First-principles data

the CCHCC adsorbate on the IrAl(110) slab with mixed Al–Ir termination and a pre-existing Al adlayer of 15.6 atoms/nm² (supercell area of 1.02 nm²) was studied in rev-vdW-DF2 (remark: this method missed its lab check on clean surfaces; an adsorbed state may be short-lived), where its E_form using CH4 gas and H2 gas as references equals 6.28 eV and its coverage-induced change in adsorption energy from the clean surface (positive if weaker) equals -0.28 eV. Within r2SCAN+rVV10, the reaction Al-O + HCl → Al-Cl + H-O of one molecule with one Al-O bond in vitreous HfAl2O5 (for one 1.99 Å Al–O bond chosen for a low-energy transition state, attacked Al bonded to 5 O, leaving O bonded to 2 Al and 1 Hf at 86° and 130° to that bond) (remark: a learned potential made the glass; the molecule falls apart with no barrier) is found to have a computed cell bandgap at the Γ point after the reaction of 4.50 eV.